formula  symmetry  method  density of states at the Fermi energy including spin-orbit interaction [per eV per atom]
Mo2Rh6Pt  Fmmm  DFT (r2SCAN)  0.95
ScU₂B₆C₃  P6/mmm, no. 191  DFT (r2SCAN)  0.40
Sn₇Co₂Y₃  Cmmm, no. 65  DFT (r2SCAN)  0.54
Sn₆Mg₆Ba  Immm, no. 71  DFT (r2SCAN)  0.45